First-principles data

| crystal | functional | remark | result | experiment |
|---|---|---|---|---|
| In₀.₂₅Al₀.₁₈₇₅Ga₀.₅₆₂₅As–Al₀.₇₅Ga₀.₂₅As₀.₇₅Sb₀.₂₅ heterointerface grown on GaAs(001) | HSE06 + SOC | - | ΔE_c (Al₀.₇₅Ga₀.₂₅As₀.₇₅Sb₀.₂₅ relative to In₀.₂₅Al₀.₁₈₇₅Ga₀.₅₆₂₅As) 0.217 eV; ΔE_v (In₀.₂₅Al₀.₁₈₇₅Ga₀.₅₆₂₅As relative to Al₀.₇₅Ga₀.₂₅As₀.₇₅Sb₀.₂₅) -0.0465 eV; computed bandgap of In₀.₂₅Al₀.₁₈₇₅Ga₀.₅₆₂₅As 1.26 eV; computed bandgap of Al₀.₇₅Ga₀.₂₅As₀.₇₅Sb₀.₂₅ 1.44 eV | - |
| GaN/In0.125Al0.375Ga0.5N on GaN(10−10) | HSE06 + SOC | - | ΔE_c (In₀.₁₂₅Al₀.₃₇₅Ga₀.₅N relative to GaN) 0.0393 eV; computed bandgap of GaN 3.22 eV; computed bandgap of In₀.₁₂₅Al₀.₃₇₅Ga₀.₅N 3.27 eV | - |
| MgTe–Cd₀.₇₅Mg₀.₂₅Te heterointerface grown on CdTe(110) | HSE06 + SOC | - | ΔE_c (Cd₀.₇₅Mg₀.₂₅Te relative to MgTe) -0.744 eV; ΔE_v (MgTe relative to Cd₀.₇₅Mg₀.₂₅Te) -0.512 eV; computed bandgap of MgTe 2.89 eV; computed bandgap of Cd₀.₇₅Mg₀.₂₅Te 1.64 eV | - |
| In₀.₁₈₇₅Al₀.₁₂₅Ga₀.₆₈₇₅As–Al₀.₀₆₂₅Ga₀.₉₃₇₅As₀.₉₃₇₅Sb₀.₀₆₂₅ heterointerface grown on GaAs(001) | HSE06 + SOC | - | ΔE_c (Al₀.₀₆₂₅Ga₀.₉₃₇₅As₀.₉₃₇₅Sb₀.₀₆₂₅ relative to In₀.₁₈₇₅Al₀.₁₂₅Ga₀.₆₈₇₅As) 0.0678 eV; ΔE_v (In₀.₁₈₇₅Al₀.₁₂₅Ga₀.₆₈₇₅As relative to Al₀.₀₆₂₅Ga₀.₉₃₇₅As₀.₉₃₇₅Sb₀.₀₆₂₅) -0.0713 eV; computed bandgap of In₀.₁₈₇₅Al₀.₁₂₅Ga₀.₆₈₇₅As 1.23 eV; computed bandgap of Al₀.₀₆₂₅Ga₀.₉₃₇₅As₀.₉₃₇₅Sb₀.₀₆₂₅ 1.23 eV | - |
| GaAs–InP heterointerface grown on In₀.₆₈₇₅Al₀.₃₁₂₅P(110) | HSE06 + SOC | - | ΔE_c (InP relative to GaAs) 0.107 eV; ΔE_v (GaAs relative to InP) 0.349 eV; computed bandgap of GaAs 0.973 eV; computed bandgap of InP 1.43 eV | the interface of InP with GaAs: conduction band offset 0.43 eV (in size) |
| K₀.₅Na₀.₅TaO₃–LaScO₃ heterointerface grown on LaScO₃(001) | a dielectric-dependent hybrid + SOC | this method failed a lab check: barrier for electrons | ΔE_c (LaScO₃ relative to K₀.₅Na₀.₅TaO₃) 2.41 eV | - |
| In₀.₇₅Al₀.₂₅As₀.₁₂₅Sb₀.₈₇₅–InSb heterointerface grown on InSb(001) | HSE06 + SOC | - | ΔE_c (InSb relative to In₀.₇₅Al₀.₂₅As₀.₁₂₅Sb₀.₈₇₅) -0.0851 eV; ΔE_v (In₀.₇₅Al₀.₂₅As₀.₁₂₅Sb₀.₈₇₅ relative to InSb) -0.0501 eV; computed bandgap of In₀.₇₅Al₀.₂₅As₀.₁₂₅Sb₀.₈₇₅ 0.212 eV; computed bandgap of InSb 0.0771 eV | - |
| Si₀.₃₇₅Ge₀.₆₂₅–Si₀.₅Ge₀.₅ heterointerface grown on Si(001) | HSE06 + SOC | - | ΔE_c (Si₀.₅Ge₀.₅ relative to Si₀.₃₇₅Ge₀.₆₂₅) -0.0468 eV; ΔE_v (Si₀.₃₇₅Ge₀.₆₂₅ relative to Si₀.₅Ge₀.₅) 0.135 eV; computed bandgap of Si₀.₃₇₅Ge₀.₆₂₅ 0.693 eV; computed bandgap of Si₀.₅Ge₀.₅ 0.781 eV | - |
| MgS₀.₇₅Te₀.₂₅–Zn₀.₀₆₂₅Cd₀.₁₂₅Mg₀.₈₁₂₅S₀.₄₃₇₅Se₀.₅₆₂₅ heterointerface grown on GaAs(110) | HSE06 + SOC | - | ΔE_c (Zn₀.₀₆₂₅Cd₀.₁₂₅Mg₀.₈₁₂₅S₀.₄₃₇₅Se₀.₅₆₂₅ relative to MgS₀.₇₅Te₀.₂₅) -0.291 eV; ΔE_v (MgS₀.₇₅Te₀.₂₅ relative to Zn₀.₀₆₂₅Cd₀.₁₂₅Mg₀.₈₁₂₅S₀.₄₃₇₅Se₀.₅₆₂₅) 0.664 eV; computed bandgap of MgS₀.₇₅Te₀.₂₅ 2.93 eV; computed bandgap of Zn₀.₀₆₂₅Cd₀.₁₂₅Mg₀.₈₁₂₅S₀.₄₃₇₅Se₀.₅₆₂₅ 3.30 eV | - |
| SrSnO3/YGa0.25In0.75O3 on PbSnO3(001) | a dielectric-dependent hybrid + SOC | this method failed a lab check: barrier for electrons | ΔE_c (YGa₀.₂₅In₀.₇₅O₃ relative to SrSnO₃) 1.36 eV | - |
| AlP0.8125Sb0.1875/AlP on AlP0.8125Sb0.1875(110) | HSE06 + SOC | - | ΔE_c (AlP relative to AlP₀.₈₁₂₅Sb₀.₁₈₇₅) -0.0147 eV; ΔE_v (AlP₀.₈₁₂₅Sb₀.₁₈₇₅ relative to AlP) 0.522 eV; computed bandgap of AlP₀.₈₁₂₅Sb₀.₁₈₇₅ 1.60 eV; computed bandgap of AlP 2.11 eV | - |
| Al₀.₄₃₇₅Ga₀.₅₆₂₅As–GaAs₀.₁₈₇₅P₀.₈₁₂₅ heterointerface grown on GaAs(001) | HSE06 + SOC | - | ΔE_c (GaAs₀.₁₈₇₅P₀.₈₁₂₅ relative to Al₀.₄₃₇₅Ga₀.₅₆₂₅As) -0.249 eV; ΔE_v (Al₀.₄₃₇₅Ga₀.₅₆₂₅As relative to GaAs₀.₁₈₇₅P₀.₈₁₂₅) -0.0337 eV; computed bandgap of Al₀.₄₃₇₅Ga₀.₅₆₂₅As 1.92 eV; computed bandgap of GaAs₀.₁₈₇₅P₀.₈₁₂₅ 1.63 eV | - |
| In₀.₁₈₇₅Al₀.₆₈₇₅Ga₀.₁₂₅N–In₀.₀₆₂₅Al₀.₆₂₅Ga₀.₃₁₂₅N heterointerface grown on GaN(101̄0) | HSE06 + SOC | - | ΔE_c (In₀.₀₆₂₅Al₀.₆₂₅Ga₀.₃₁₂₅N relative to In₀.₁₈₇₅Al₀.₆₈₇₅Ga₀.₁₂₅N) 0.260 eV; computed bandgap of In₀.₁₈₇₅Al₀.₆₈₇₅Ga₀.₁₂₅N 3.73 eV; computed bandgap of In₀.₀₆₂₅Al₀.₆₂₅Ga₀.₃₁₂₅N 3.99 eV | - |
| KNbO3/LaScO3 on PbTiO3(001) | a dielectric-dependent hybrid + SOC | this method failed a lab check: barrier for electrons | ΔE_c (LaScO₃ relative to KNbO₃) 3.33 eV | - |
| In₀.₀₆₂₅Al₀.₉₃₇₅As₀.₃₁₂₅P₀.₆₈₇₅–GaP heterointerface grown on Al₀.₅₆₂₅Ga₀.₄₃₇₅P(001) | HSE06 + SOC | - | ΔE_c (GaP relative to In₀.₀₆₂₅Al₀.₉₃₇₅As₀.₃₁₂₅P₀.₆₈₇₅) 0.513 eV; ΔE_v (In₀.₀₆₂₅Al₀.₉₃₇₅As₀.₃₁₂₅P₀.₆₈₇₅ relative to GaP) -0.266 eV; computed bandgap of In₀.₀₆₂₅Al₀.₉₃₇₅As₀.₃₁₂₅P₀.₆₈₇₅ 1.93 eV; computed bandgap of GaP 2.18 eV | - |
| AlP₀.₅Sb₀.₅–In₀.₅₆₂₅Al₀.₄₃₇₅As heterointerface grown on InAs₀.₅P₀.₅(001) | HSE06 + SOC | - | ΔE_c (In₀.₅₆₂₅Al₀.₄₃₇₅As relative to AlP₀.₅Sb₀.₅) -0.232 eV; ΔE_v (AlP₀.₅Sb₀.₅ relative to In₀.₅₆₂₅Al₀.₄₃₇₅As) 0.104 eV; computed bandgap of AlP₀.₅Sb₀.₅ 1.26 eV; computed bandgap of In₀.₅₆₂₅Al₀.₄₃₇₅As 1.14 eV | - |
| β-Al₀.₂₅Ga₁.₇₅O₃–β-Al₀.₅In₀.₂₅Ga₁.₂₅O₃ heterointerface grown on β-Al₀.₅In₀.₂₅Ga₁.₂₅O₃(2̄01) | a dielectric-dependent hybrid + SOC | - | ΔE_c (β-Al₀.₅In₀.₂₅Ga₁.₂₅O₃ relative to β-Al₀.₂₅Ga₁.₇₅O₃) 0.123 eV; computed bandgap of β-Al₀.₂₅Ga₁.₇₅O₃ 5.14 eV; computed bandgap of β-Al₀.₅In₀.₂₅Ga₁.₂₅O₃ 5.13 eV | - |
| Sr₀.₅Pb₀.₅Zr₀.₇₅Sn₀.₂₅O₃–Ba₀.₅Sr₀.₅HfO₃ heterointerface grown on SrHf₀.₇₅Ti₀.₂₅O₃(001) | a dielectric-dependent hybrid + SOC | this method failed a lab check: barrier for electrons | ΔE_c (Ba₀.₅Sr₀.₅HfO₃ relative to Sr₀.₅Pb₀.₅Zr₀.₇₅Sn₀.₂₅O₃) 0.607 eV | - |
| InP–In₀.₈₇₅Ga₀.₁₂₅As₀.₃₁₂₅P₀.₆₈₇₅ heterointerface grown on InP(001) | HSE06 + SOC | - | ΔE_c (In₀.₈₇₅Ga₀.₁₂₅As₀.₃₁₂₅P₀.₆₈₇₅ relative to InP) -0.141 eV; ΔE_v (InP relative to In₀.₈₇₅Ga₀.₁₂₅As₀.₃₁₂₅P₀.₆₈₇₅) -0.179 eV; computed bandgap of InP 1.38 eV; computed bandgap of In₀.₈₇₅Ga₀.₁₂₅As₀.₃₁₂₅P₀.₆₈₇₅ 1.06 eV | - |
| Zn₀.₀₆₂₅Cd₀.₉₃₇₅Se–Cd₀.₅Mg₀.₅Se heterointerface grown on Zn₀.₁₂₅Cd₀.₈₇₅Se(001) | HSE06 + SOC | - | ΔE_c (Cd₀.₅Mg₀.₅Se relative to Zn₀.₀₆₂₅Cd₀.₉₃₇₅Se) 0.543 eV; ΔE_v (Zn₀.₀₆₂₅Cd₀.₉₃₇₅Se relative to Cd₀.₅Mg₀.₅Se) 0.385 eV; computed bandgap of Zn₀.₀₆₂₅Cd₀.₉₃₇₅Se 1.41 eV; computed bandgap of Cd₀.₅Mg₀.₅Se 2.34 eV | - |
| Ca0.5Pb0.5HfO3/K0.5Na0.5TaO3 on Ca0.5Pb0.5HfO3(001) | a dielectric-dependent hybrid + SOC | this method failed a lab check: barrier for electrons | ΔE_c (K₀.₅Na₀.₅TaO₃ relative to Ca₀.₅Pb₀.₅HfO₃) -1.59 eV | - |
| In₀.₃₇₅Ga₀.₆₂₅P–GaAs heterointerface grown on GaAs(001) | HSE06 + SOC | - | ΔE_c (GaAs relative to In₀.₃₇₅Ga₀.₆₂₅P) -0.226 eV; ΔE_v (In₀.₃₇₅Ga₀.₆₂₅P relative to GaAs) -0.421 eV; computed bandgap of In₀.₃₇₅Ga₀.₆₂₅P 1.95 eV; computed bandgap of GaAs 1.30 eV | - |
| In0.625Ga0.375As0.875Sb0.125/In0.375Al0.375Ga0.25As0.3125Sb0.6875 on In0.625Al0.375As(001) | HSE06 + SOC | - | ΔE_c (In₀.₃₇₅Al₀.₃₇₅Ga₀.₂₅As₀.₃₁₂₅Sb₀.₆₈₇₅ relative to In₀.₆₂₅Ga₀.₃₇₅As₀.₈₇₅Sb₀.₁₂₅) 0.845 eV; ΔE_v (In₀.₆₂₅Ga₀.₃₇₅As₀.₈₇₅Sb₀.₁₂₅ relative to In₀.₃₇₅Al₀.₃₇₅Ga₀.₂₅As₀.₃₁₂₅Sb₀.₆₈₇₅) -0.329 eV; computed bandgap of In₀.₆₂₅Ga₀.₃₇₅As₀.₈₇₅Sb₀.₁₂₅ 0.337 eV; computed bandgap of In₀.₃₇₅Al₀.₃₇₅Ga₀.₂₅As₀.₃₁₂₅Sb₀.₆₈₇₅ 0.853 eV | - |
| In₀.₅₆₂₅Al₀.₃₇₅Ga₀.₀₆₂₅As–In₀.₅₆₂₅Al₀.₄₃₇₅As heterointerface grown on InP(001) | HSE06 + SOC | - | ΔE_c (In₀.₅₆₂₅Al₀.₄₃₇₅As relative to In₀.₅₆₂₅Al₀.₃₇₅Ga₀.₀₆₂₅As) 0.0931 eV; ΔE_v (In₀.₅₆₂₅Al₀.₃₇₅Ga₀.₀₆₂₅As relative to In₀.₅₆₂₅Al₀.₄₃₇₅As) 0.0282 eV; computed bandgap of In₀.₅₆₂₅Al₀.₃₇₅Ga₀.₀₆₂₅As 1.17 eV; computed bandgap of In₀.₅₆₂₅Al₀.₄₃₇₅As 1.29 eV | - |
| Al₀.₄₃₇₅Ga₀.₅₆₂₅P₀.₆₈₇₅Sb₀.₃₁₂₅–GaAs₀.₉₃₇₅P₀.₀₆₂₅ heterointerface grown on GaAs(110) | HSE06 + SOC | - | ΔE_c (GaAs₀.₉₃₇₅P₀.₀₆₂₅ relative to Al₀.₄₃₇₅Ga₀.₅₆₂₅P₀.₆₈₇₅Sb₀.₃₁₂₅) -0.165 eV; ΔE_v (Al₀.₄₃₇₅Ga₀.₅₆₂₅P₀.₆₈₇₅Sb₀.₃₁₂₅ relative to GaAs₀.₉₃₇₅P₀.₀₆₂₅) 0.0199 eV; computed bandgap of Al₀.₄₃₇₅Ga₀.₅₆₂₅P₀.₆₈₇₅Sb₀.₃₁₂₅ 1.49 eV; computed bandgap of GaAs₀.₉₃₇₅P₀.₀₆₂₅ 1.35 eV | - |
| In₀.₈₁₂₅Al₀.₁₈₇₅P–In₀.₈₇₅Al₀.₁₂₅As heterointerface grown on InP(001) | HSE06 + SOC | - | ΔE_c (In₀.₈₇₅Al₀.₁₂₅As relative to In₀.₈₁₂₅Al₀.₁₈₇₅P) -0.544 eV; ΔE_v (In₀.₈₁₂₅Al₀.₁₈₇₅P relative to In₀.₈₇₅Al₀.₁₂₅As) -0.532 eV; computed bandgap of In₀.₈₁₂₅Al₀.₁₈₇₅P 1.68 eV; computed bandgap of In₀.₈₇₅Al₀.₁₂₅As 0.600 eV | - |
| Al₀.₈₇₅Ga₀.₁₂₅As–In₀.₁₈₇₅Ga₀.₈₁₂₅As heterointerface grown on GaAs(110) | HSE06 + SOC | - | ΔE_c (In₀.₁₈₇₅Ga₀.₈₁₂₅As relative to Al₀.₈₇₅Ga₀.₁₂₅As) -0.313 eV; ΔE_v (Al₀.₈₇₅Ga₀.₁₂₅As relative to In₀.₁₈₇₅Ga₀.₈₁₂₅As) -0.591 eV; computed bandgap of Al₀.₈₇₅Ga₀.₁₂₅As 1.96 eV; computed bandgap of In₀.₁₈₇₅Ga₀.₈₁₂₅As 1.06 eV | - |
| GaAs–AlP heterointerface grown on GaP₀.₇₅Sb₀.₂₅(001) | HSE06 + SOC | - | ΔE_c (AlP relative to GaAs) -0.401 eV; ΔE_v (GaAs relative to AlP) 1.02 eV; computed bandgap of GaAs 1.36 eV; computed bandgap of AlP 1.97 eV | - |
| AlAs₀.₉₃₇₅P₀.₀₆₂₅–Al₀.₇₅Ga₀.₂₅As heterointerface grown on GaAs(001) | HSE06 + SOC | - | ΔE_c (Al₀.₇₅Ga₀.₂₅As relative to AlAs₀.₉₃₇₅P₀.₀₆₂₅) 0.157 eV; ΔE_v (AlAs₀.₉₃₇₅P₀.₀₆₂₅ relative to Al₀.₇₅Ga₀.₂₅As) -0.183 eV; computed bandgap of AlAs₀.₉₃₇₅P₀.₀₆₂₅ 1.99 eV; computed bandgap of Al₀.₇₅Ga₀.₂₅As 1.96 eV | - |
| AlAs0.4375P0.5625/GaAs on GaAs(110) | HSE06 + SOC | - | ΔE_c (GaAs relative to AlAs₀.₄₃₇₅P₀.₅₆₂₅) 0.0803 eV; ΔE_v (AlAs₀.₄₃₇₅P₀.₅₆₂₅ relative to GaAs) -0.765 eV; computed bandgap of AlAs₀.₄₃₇₅P₀.₅₆₂₅ 1.99 eV; computed bandgap of GaAs 1.30 eV | - |
| In₀.₀₆₂₅Al₀.₅₆₂₅Ga₀.₃₇₅As–In₀.₃₁₂₅Ga₀.₆₈₇₅As heterointerface grown on GaAs(001) | HSE06 + SOC | - | ΔE_c (In₀.₃₁₂₅Ga₀.₆₈₇₅As relative to In₀.₀₆₂₅Al₀.₅₆₂₅Ga₀.₃₇₅As) -0.627 eV; ΔE_v (In₀.₀₆₂₅Al₀.₅₆₂₅Ga₀.₃₇₅As relative to In₀.₃₁₂₅Ga₀.₆₈₇₅As) -0.409 eV; computed bandgap of In₀.₀₆₂₅Al₀.₅₆₂₅Ga₀.₃₇₅As 1.92 eV; computed bandgap of In₀.₃₁₂₅Ga₀.₆₈₇₅As 0.878 eV | - |
| Ge–Si₀.₂₁₈₇₅Ge₀.₇₁₈₇₅Sn₀.₀₆₂₅ heterointerface grown on Ge(001) | HSE06 + SOC | - | ΔE_c (Si₀.₂₁₈₇₅Ge₀.₇₁₈₇₅Sn₀.₀₆₂₅ relative to Ge) 0.0510 eV; ΔE_v (Ge relative to Si₀.₂₁₈₇₅Ge₀.₇₁₈₇₅Sn₀.₀₆₂₅) 0.0874 eV; computed bandgap of Ge 0.716 eV; computed bandgap of Si₀.₂₁₈₇₅Ge₀.₇₁₈₇₅Sn₀.₀₆₂₅ 0.854 eV | - |